DFT results

| Formula | System | Functional | Remark | Distance between Zn and its nearest C neighbour [Å] | Spring constant for stretching between zinc and the closest carbon atom [eV/Å²] | 2nd shortest Zn-C interatomic distance around Zn [Å] | k_stretch(Zn–C) for the 2nd closest C atom to Zn [eV/Å²] | Zinc–carbon separation for the 3rd to 4th closest neighbouring carbon atoms [Å] | Zn–C bond-stretching force constant k (3rd–4th closest C atoms) [eV/Å²] |
|---|---|---|---|---|---|---|---|---|---|
| 4H-SiC | interstitial zinc atom (Zn_i), 4H structure, charge-neutral | HSE06 | from a small supercell, whose images affect the defect strongly | 1.85 | 16.8 | 2.07 | 5.7 | 2.09 | 4.7 |